[r2SCAN+rVV10] MgC2Se2O6F6 [R-3], (0001) surface: semilocal electron affinity = 2.45 eV, semilocal ionisation energy = 7.55 eV
[r2SCAN] MoOsBe [Ima2]: energy of formation = -0.24 eV per atom
[r2SCAN+rVV10] BaGaBi2 [I4/mmm], (103) surface: surface energy = 0.52 J/m²
[r2SCAN] Ba5In4Bi5 [P4nc]: net moment = 0.00 μB per atom
[r2SCAN] Ni2Si [Pnma], interstitial Co (remark: with the framework broken): binding energy of one added Co atom = -3.12 eV
[r2SCAN] InCr4Se8 [F-43m], (100) surface (remark: on (100), nearest to Cr and Se): energy of CH4's fragments side by side in r2SCAN = 2.00 eV
[G₀W₀@r2SCAN] Sr3In2P4 [Pnnm, #58], atoms: as cut: theoretical band gap by G0W0 = 1.54 eV
[r2SCAN+rVV10] La16MgCu15Sb32 [I-42m, #121]: net moment = 0.00 μB per atom
[r2SCAN] Sr3In4Al2 [Cm]: density = 5.08 g/cm³, energy above competing phases = 20 meV/atom, cohesive energy = 2.96 eV/atom, states at Fermi level = 0.25 per eV per atom
[r2SCAN] PbTa2O6 (lead metatantalate) [Pnma, #62]: energy of formation = -2.77 eV per atom
[r2SCAN] cubic BiMn7O12: energy of formation = -1.96 eV per atom
[r2SCAN+U+rVV10] NiS2O6F2 [R-3]: exfoliation energy = 12.6 meV/Å²
[HSE06] AgZn2AlSe4 [I-42m, #121]: theoretical least direct gap = 2.21 eV, theoretical band gap with spin-orbit coupling = 2.13 eV
[r2SCAN+rVV10, without spin-orbit coupling, over all directions] O3-sodium cobalt oxide [R-3m, #166]: mean electron mass = 1.30 electron masses
[r2SCAN] FeCo4Ga [C2/m]: density = 8.71 g/cm³, energy above competing phases = 53 meV/atom, cohesive energy = 4.50 eV/atom, states at Fermi level = 0.68 per eV per atom
[r2SCAN] Y3GaO [Pnma, #62]: largest atomic moment = 0.20 μB, magnetisation = 0.22 T, size of the spin polarisation at Fermi level = 66 %
[TASK] Sr3Sc4O9 [R3, #146]: theoretical band gap = 5.15 eV
[r2SCAN] WNi [P2_1/m, #11], (101) surface, no spin: surface energy = 2.94 J/m²
[DD-r2SCANH with spin-orbit coupling] YIn(BO3)2 [R-3]: excess of the least direct gap over the band gap by DD-r2SCANH = 0.46 eV
[HSE06] MgGeO3 (magnesium metagermanate) [Pbca, #61]: energy of formation = -2.21 eV per atom [experiment: MgGeO3 (phase not stated): formation enthalpy = -1208.3 kJ/mol (298 K)]
[HSEsol] Tl24CaZn7Cl40 [I-4m2, #119]: theoretical band gap with spin-orbit coupling = 3.64 eV, density = 5.69 g/cm³, energy above competing phases = 14 meV/atom
[r2SCAN+rVV10] K2Pb2Te3 [I213]: bulk modulus = 17 GPa
[r2SCAN] V8C7 [P4_332, #212]: shear modulus = 190 GPa, Young's modulus = 458 GPa
[r2SCAN] Ga4O2(BO4)(BO3) [Pmn2_1, #31]: shear modulus = 67 GPa, Young's modulus = 173 GPa